Q: What does r2SCAN give for Hf4IrAu [P4/mmm]?
A: The ΔEf is -0.58 eV per atom.

Task: estimate the r2SCAN result for PdPt5B4 [C2].
Answer: ΔEf -0.24 eV per atom

Task: estimate the MS2 result for ScZrNi4Al2 [P-6m2] (remark: doubtful: it includes the strain energy of another functional's geometry).
Answer: ΔEf -0.58 eV per atom

Task: estimate the HSE06 result for KRbTiBrCl5 [Imm2].
Answer: ΔEf -1.88 eV per atom

Task: estimate the LDA result for Na3Ca3Sb2Bi [P-62m] (remark: doubtful: it includes the strain energy of another functional's geometry).
Answer: ΔEf -0.82 eV per atom

Task: estimate the PBEsol result for RbScTe2 [R-3m].
Answer: ΔEf -1.24 eV per atom

Task: estimate the PBEsol result for HfMnAu4 [P4/mmm].
Answer: ΔEf -0.32 eV per atom

Task: estimate the rVV10 result for an isolated sheet of ScTeSe4 [C2/m] (layer number N = 1).
Answer: ΔEf -0.48 eV per atom

Task: estimate the BLYP result for Fe5PtPdNi3 [Amm2] (remark: doubtful: it includes the strain energy of another functional's geometry).
Answer: ΔEf -0.05 eV per atom

Task: estimate the r2SCAN+SOC result for Ga4AlBN4Sb2 [Cm].
Answer: ΔEf -0.11 eV per atom

Task: estimate the LDA result for YSc2Ir3 [P4/mmm] (remark: doubtful: it includes the strain energy of another functional's geometry).
Answer: ΔEf -0.94 eV per atom

Q: What does PBEsol give for TiIrAl2 [I-4m2]?
A: The ΔEf is -0.66 eV per atom.

Q: What does r2SCAN give for LaGd3Cd12 [P-6m2]?
A: The ΔEf is -0.30 eV per atom.

Task: estimate the PBEsol result for ordered Al0.75In0.25As0.25Sb0.75 [Cm].
Answer: ΔEf -0.16 eV per atom

Q: What does PET-MAD-S 1.6 (machine-learned potential) give for CuAg3Al3 [R3]?
A: The ΔEf is -0.02 eV per atom.

Q: What does r2SCAN give for CuAgIn12Bi2 [I4/mmm]?
A: The ΔEf is 0.09 eV per atom.